{"formula": "Na2Pt3O4", "sg": "Immm", "case": "on the lattice of Na2Pd3O4", "xc": "DFT (r2SCAN)", "mean distance to the closest neighbouring atom [Å]": 2.111, "⟨d⟩ from the Pt site to its 4 NNs [Å]": 2.044}
{"formula": "dinickel germanide", "sg": "P-62m, hexagonal", "case": "constrained to the Pt2Ge lattice", "xc": "DFT (r2SCAN)", "mean distance to the closest neighbouring atom [Å]": 2.500, "average distance from the Ni site to its first coordination shell [Å]": 2.785}
{"formula": "Ag3Pt3La2", "sg": "Amm2, orthorhombic", "case": "constrained to the La2Pt3Hg3 lattice", "xc": "DFT (r2SCAN)", "mean distance to the closest neighbouring atom [Å]": 2.901, "average distance from the Ag site to its first coordination shell [Å]": 3.011}
{"formula": "AlHf2C", "sg": "P6_3/mmc, hexagonal", "case": "constrained to the Ta2AlC lattice", "xc": "DFT (r2SCAN)", "mean distance to the closest neighbouring atom [Å]": 2.345, "⟨d⟩ from the Hf site to its 3 NNs [Å]": 2.180}
{"formula": "ordered Mg0.4Cd0.6S", "sg": "I-4m2, tetragonal", "case": "constrained to the Mg2Cd3Se5 lattice", "xc": "hybrid DFT (HSE06)", "mean distance to the closest neighbouring atom [Å]": 2.612, "⟨d⟩ from the S site to its 4 NNs [Å]": 2.627}
{"formula": "Cd2Sn2PbTe5", "sg": "I4mm, tetragonal", "case": "constrained to the PbSn2Zn2Te5 lattice", "xc": "DFT (r2SCAN)", "mean distance to the closest neighbouring atom [Å]": 2.959, "⟨d⟩ from the Cd site to its 6 NNs [Å]": 3.060}
{"formula": "Ge3Si6C", "sg": "R3m", "case": "+2% biaxial strain in the (0001) plane, other dimensions held", "xc": "DFT (r2SCAN)", "mean distance to the closest neighbouring atom [Å]": 2.265, "shortest Si nearest-neighbour distance [Å]": 1.913, "longest Si–neighbour distance in the first coordination sphere [Å]": 2.407}
{"formula": "MgPbZn4Te6", "sg": "P3m1", "case": "on the lattice of MgHgZn4Te6", "xc": "hybrid DFT (HSE06)", "mean distance to the closest neighbouring atom [Å]": 2.670, "⟨d⟩ from the Pb site to its 4 NNs [Å]": 3.056}
{"formula": "AgNi2S4", "sg": "P2/m, monoclinic", "case": "constrained to the Pt2AgS4 lattice", "xc": "DFT (r2SCAN)", "mean distance to the closest neighbouring atom [Å]": 2.328, "average distance from the Ni site to its first coordination shell [Å]": 2.327}
{"formula": "SnPd3Sr4", "sg": "Pmm2, orthorhombic", "case": "constrained to the Sr4Ag3Sn lattice", "xc": "DFT-PBEsol", "mean distance to the closest neighbouring atom [Å]": 2.971, "⟨d⟩ from the Pd site to its 2 NNs [Å]": 2.761}
{"formula": "Sn4CuCoNi2", "sg": "P-3m1, trigonal", "case": "constrained to the Ni2AuCuSn4 lattice", "xc": "DFT (r2SCAN)", "mean distance to the closest neighbouring atom [Å]": 2.616, "⟨d⟩ from the Co site to its 8 NNs [Å]": 2.635}
{"formula": "In4IrLu5", "sg": "P4/mmm, tetragonal", "case": "constrained to the Sc5IrIn4 lattice", "xc": "DFT (r2SCAN)", "mean distance to the closest neighbouring atom [Å]": 3.027, "average distance from the Lu site to its first coordination shell [Å]": 3.089}